Calculations on AgO4I in I-42m (-0.5% (001) biaxial strain) with MACE-MPA-0+D3(BJ) (machine-learned potential) (remark: doubtful: it relaxed to a cell whose proportions differ from the given one's by over 8%) yield an energy relative to the unstrained cell of 0.051 meV/atom and a mean in-plane stress, positive in tension of -0.063 GPa.
With PET-MAD-S 1.6 (machine-learned potential), we obtain for HfNbN2 in C2 a formation energy of -1.57 eV per atom.